Simulation summary

| crystal | space group | functional | volumetric mass density [g/cm3] | ⟨dNN⟩ [Å] | lattice constant a [Å] | average distance from the Te site to its 6 nearest neighbors [Å] | experiment |
|---|---|---|---|---|---|---|---|
| Mg1 Te1 | Fm-3m | DFT (PBEsol) | 4.902 | 2.952 | 5.904 | 2.952 | Mg1 Te1 (wurtzite, P63mc): density 3.85 g/cm³ |